Simulation summary

reactant complex of the gas-phase ligand exchange Hf(N(CH3)2)4 + Zn(C2H5)2 → Hf(N(CH3)2)3(C2H5) + Zn(N(CH3)2)(C2H5), 2S+1 = 1 by ωB97X-D3(BJ) => distance between the Zn and N atoms that become bonded in the reaction 2.37 angstrom, Zn–N Mayer BO (bond made in the reaction) 0.16